DFT results

When ordered W0.25Mo0.75O3 [No. 6] (+1.2% uniaxial strain along [100]) is calculated with rev-vdW-DF2, the maximum first-shell W–neighbour separation r_max is 2.123 Å and the mean lateral strain ε_lat is -0.380 %.
When ZnCd2WN4 [No. 7] (-0.75% biaxial strain in the (001) plane) is calculated with r2SCAN meta-GGA, the maximum first-shell W–neighbour separation r_max is 1.889 Å and the strain perpendicular to the (001) plane is 0.805 %.
When W3MoO12 [Pmm2] is calculated with DFT (PBEsol), the maximum first-shell W–neighbour separation r_max is 1.896 Å.
When WMo [Cmmm] (+2% biaxial strain in the (100) plane) is calculated with DFT (PBEsol), the maximum first-shell W–neighbour separation r_max is 2.750 Å and the strain perpendicular to the (100) plane is -1.298 %.
We ran rev-vdW-DF2 on ordered W0.5Mo0.5Te2 [No. 8] (-1% biaxial strain in the (100) plane) and found that its maximum first-shell W–neighbour separation r_max is 2.738 Å and its strain perpendicular to the (100) plane is 0.757 %.
We ran DFT (PBE) on ordered CrW0.5Mo0.5N2 [No. 8] (-2.4% biaxial strain in the (100) plane) and found that its maximum first-shell W–neighbour separation r_max is 2.129 Å and its strain perpendicular to the (100) plane is 1.420 %.
We ran r2SCAN meta-GGA on B19 WIr and found that its maximum first-shell W–neighbour separation r_max is 2.808 Å.
When SnWO5 [No. 26] (-0.8% biaxial strain in the (100) plane) is calculated with DFT (PBE), the maximum first-shell W–neighbour separation r_max is 1.887 Å and the strain perpendicular to the (100) plane is -0.005 %.
When WTi3Si4 [No. 25] (at 2 GPa) is calculated with r2SCAN meta-GGA, the maximum first-shell W–neighbour separation r_max is 2.984 Å and the volumetric strain is -1.262 %.
When VW3 [Cmmm] (-1% biaxial strain in the (001) plane) is calculated with DFT (PBEsol), the maximum first-shell W–neighbour separation r_max is 3.152 Å and the strain perpendicular to the (001) plane is 0.905 %.
We ran DFT (PBEsol) on HfWO5 [No. 8] (-0.5% biaxial strain in the (100) plane) and found that its maximum first-shell W–neighbour separation r_max is 2.100 Å and its strain perpendicular to the (100) plane is 0.434 %.
When WReO6 [No. 51] (+2% uniaxial strain along [100]) is calculated with DFT (PBEsol), the maximum first-shell W–neighbour separation r_max is 1.920 Å and the mean lateral strain ε_lat is -0.687 %.
When Ta3WMo2 [Amm2] is calculated with r2SCAN meta-GGA, the maximum first-shell W–neighbour separation r_max is 2.819 Å.
When ordered W0.5Mo0.5S0.5Se1.5 [No. 31] (+1% biaxial strain in the (010) plane) is calculated with PBE+D3(BJ), the maximum first-shell W–neighbour separation r_max is 2.536 Å and the strain perpendicular to the (010) plane is -0.376 %.
When WTiSi2 [Imm2] (-1% uniaxial strain along [001]) is calculated with DFT (PBEsol), the maximum first-shell W–neighbour separation r_max is 3.091 Å and the mean lateral strain ε_lat is 0.251 %.
We ran DFT (PBEsol) on ordered Hf0.5Zr0.5WCr [No. 44] (+0.8% uniaxial strain along [010]) and found that its maximum first-shell W–neighbour separation r_max is 2.657 Å and its mean lateral strain ε_lat is -0.268 %.